Computed values

Compound & Symmetry & System & Method & Result \\
\hline
NbSeS & R3m & - & r2SCAN+rVV10 & maximum local moment m$_{max}$ 0.45 μ_B; saturation magnetization 0.00 T; energy of the lowest non-ferromagnetic order relative to the ferromagnetic state -5 meV per magnetic atom \\
ZrPd$_5$Si(112) surface & P4/mmm & slab: large & BEEF-vdW, on RPBE's structures & adsorption energy ΔE_O calculated with the BEEF-vdW functional -0.68 eV \\
Bi$_3$CuNb$_{12}$O$_{36}$ & P1 & - & r²SCAN & formation energy -2.54 eV/atom \\
Zr$_2$N & I4$_1$/amd & - & r²SCAN & equilibrium crystal shape (ECS) elongation 1.02; flatness of the Wulff construction 1; Wulff area fraction of the main facet family 45 %; mean specific surface energy of the Wulff polyhedron 1.975 J m⁻²; 5 nm particle formation energy -1.106 eV/atom; particle sphericity from the Wulff construction 0.90 \\